First-principles data

[DD-PBE0] F_i defect in amorphous Ga-Zn oxide, cation ratio Ga:Zn = 5:1, averaged across sites (remark: a learned potential made the glass; not checked against measurements; a lower hop is often missed; one hop doesn't show how mobile it is): lowest F hopping barrier, q = -1 = 0.84 eV
[HSE06] beta-Ga2O3 in C2/m, Nb on Ga's site, charge +1, spin 1/2, on the Ga site with 6 O at a mean 2.00 Å, about Cs symmetry, nucleus: Ga with 6 O at 1.92 to 2.08 Å, 3.12 Å from the atom with the most spin, mean of 2 alike: C_Q(⁶⁹Ga) = 8.42 MHz, EFG asymmetry (V_xx − V_yy)/V_zz = 0.43, spin-up minus spin-down electron count in the atom's Voronoi cell = 0.012 electrons, PAW-sphere s spin population of the atom = 0.010 electrons, l = 1 component of the spin population in the atom's PAW sphere = 0.004 electrons, N_d↑ − N_d↓ in the atom's PAW sphere = 0.001 electrons
[HSE06 (partly with r2SCAN force constants) + T-matrix and Boltzmann transport] aluminum nitride, Pt at the Al position, defect conc. 1E20/cm3, q = +1, 2 unpaired e⁻, directional avg., excl. free-carrier scattering (remark: the same calculation in r2SCAN missed its lab check on dopants that give free carriers; leaves out scattering by the defect's spin or reorientation): κ_L (300 K, defect mass perturbation only) = 119 W/(m K)
[r2SCAN+rVV10] manganese cluster containing 6 atoms, supported on aluminum(111), energetically preferred 3D or upright adsorption geometry: shortest Mn-Mn internuclear distance in the cluster = 2.57 angstrom, d_min(Al_surf) = 2.57 angstrom, Σm_Hirshfeld over the cluster atoms (spin only) = 8.5 μB, cluster/support interaction energy with the isolated cluster kept at its adsorbed geometry (positive for attraction) = 9.25 eV
[HSE06 on r2SCAN geometries] amorphous indium gallium oxide with an atomic In:Ga ratio of 2:1, O atom (bonded to 3 In and 1 Ga; 3.85 Å from the defect) at an O vacancy holding two H (charge +2; as one H on metal and a hydroxyl; the missing O was bonded to 4 In; nearest metals In at 2.1 Å, In at 2.2 Å, In at 2.5 Å, In at 2.6 Å and Ga at 3.6 Å) (remark: such values missed their lab check; a learned potential made the glass): nuclear quadrupole coupling constant C_Q of ¹⁷O = -3.16 MHz
[PBEsol + defect scattering theory] IrAl in Pm-3m, interstitial N next to a vacancy of Al (remark: not checked against measurements; only metastable, as the same atoms are lower as a pair): dρ_0/dc (c → 0) = 42.5 μΩ cm per at.%
[binary-encounter-Bethe (BEB) theory on G0W0 levels//ωB97X-D3(BJ)] gaseous Cr(CO)4(NMe3), name: tetracarbonyl(trimethylamine)chromium (remark: not checked against measurements): total electron-impact ionization cross section at 50 eV = 25.5 Å², total electron-impact ionization cross section at 70 eV = 27.9 Å², total electron-impact ionization cross section at 100 eV = 28.1 Å², total electron-impact ionization cross section at 200 eV = 23.6 Å², total electron-impact ionization cross section at 500 eV = 14.5 Å², total electron-impact ionization cross section at 1000 eV = 8.95 Å²
[PBEsol] Mn-segregated Mo(110)/wz-AlN(000-1) coincidence interface, N-terminated, A = 0.84 nm² per solute, coincidence lattice of 6:5 surface meshes, azimuthal rotation 19.5°, AlN strained by 1.4% and -0.6% (remark: not checked against measurements; an idealized interface, with no sites tried inside the AlN): solute segregation energy to the lowest-energy site from a substitutional site in bulk Mo (negative if bound) = -0.41 eV
[r2SCAN] amorphous In-Ga-Zn oxide (In:Ga:Zn = 1:3:6), Zn atom (bonded to 4 O at 1.93 to 2.02 Å) (the lower in coupling of 2 such), defect-free, quenched sample 7 (remark: such values missed their lab check; a learned potential made the glass): C_Q (e²qQ/h) of ⁶⁷Zn = 10.2 MHz, electric-field-gradient (EFG) asymmetry η = 0.64
[rev-vdW-DF2] C–SiCl3 bond scission in cyclo[C(CH3)(SiCl3)CHCHCHCH]* giving (MeCp)* + SiCl3* on Si-terminated HfSi(210) (lattice axes b < c < a) (remark: not checked against measurements): reaction energy with each species adsorbed separately = -2.25 eV
[HSE06] zinc-blende SiGe in F-43m, Ag on Si's site, an ordered alloy, charge -2, spin 1/2, about C1 symmetry, nucleus: Ge with 4 Si at 2.40 to 2.41 Å, 3.89 Å from the atom with the most spin (remark: the isotropic part lacks core polarization): a_iso(⁷³Ge) = -13.5 MHz, uniaxial part (A∥ − A_iso)/2 of the Ge-73 hyperfine tensor = -1.86 MHz
[RPBE//rev-vdW-DF2] the reaction N2H4* → NH2NH* + H* on Ir(111) precovered with 1.9 (Cp) per nm², 1.61 nm² cell (remark: the layer has a lower arrangement that the search missed): activation energy from the adsorbed reactant = 1.05 eV, activation barrier for the back reaction starting from separately adsorbed products = 0.93 eV